GaVC2 in P3m1 by RPBE (remark: doubtful) -> directional harmonic mean hole mass ⟨1/mh*⟩⁻¹ 0.805 m0
ordered Ge0.5Si0.5O2 in C222_1, +3.6% shear strain between [010] and [100] by DFT-PBEsol -> directional harmonic mean hole mass ⟨1/mh*⟩⁻¹ 2.748 m0, total energy per atom referenced to zero strain 1.421 meV atom⁻¹, shear stress τ 0.974 GPa
HgNa2I4 in I-4, +1% biaxial strain in the (001) plane by DFT-PBE -> directional harmonic mean hole mass ⟨1/mh*⟩⁻¹ 0.975 m0
Al3As3N8 in Pm by DFT-PBEsol (remark: doubtful) -> directional harmonic mean hole mass ⟨1/mh*⟩⁻¹ 1.648 m0
Hg3Mg3BeS7 in R3m by DFT-PBE -> directional harmonic mean hole mass ⟨1/mh*⟩⁻¹ 0.389 m0
TaBiSr2O6 in Pmm2 by DFT-PBE (remark: doubtful) -> directional harmonic mean hole mass ⟨1/mh*⟩⁻¹ 1.042 m0
ordered Ge1.5Si1.5N4 in C2 by DFT-PBEsol (remark: doubtful) -> directional harmonic mean hole mass ⟨1/mh*⟩⁻¹ 1.348 m0
fluorite TiO2 in Fm-3m by DFT (LDA) -> directional harmonic mean hole mass ⟨1/mh*⟩⁻¹ 0.569 m0; vs experiment: TiO2 (anatase, I41/amd): hole mass = 0.8 m_e
magnesium orthogermanate (Mg2GeO4) in P-3m1 by DFT-PBEsol -> directional harmonic mean hole mass ⟨1/mh*⟩⁻¹ 5.385 m0, Voigt–Reuss–Hill shear modulus 62.74 GPa, E_Hill 158.8 GPa, C11 170.4 GPa, C12 71.88 GPa; vs experiment: Mg2GeO4 (spinel, Fd-3m): shear modulus = 110 GPa (single crystal, 298 K)
Mg2Zn3O5 in Imm2, -0.75% biaxial strain in the (001) plane by r2SCAN+D3(BJ) (remark: doubtful) -> directional harmonic mean hole mass ⟨1/mh*⟩⁻¹ 0.899 m0
Ba4InNbO8 in C2/m by DFT-r2SCAN (remark: doubtful) -> directional harmonic mean hole mass ⟨1/mh*⟩⁻¹ 1.804 m0
PAsO4 in Pnma, -2.4% biaxial strain in the (001) plane by rev-vdW-DF2 -> directional harmonic mean hole mass ⟨1/mh*⟩⁻¹ 2.333 m0